Calculated properties

Within HSEsol, the (100) surface of LiAgMoO4 in I-4 (film 7.6 angstroms in thickness) is found to have an electron affinity (EA) of 3.7 eV.
A nanosheet of CoSbS3 in C2/m (thickness 1 layer) was studied in HSE06, where its electron affinity (EA) equals 5.2 eV.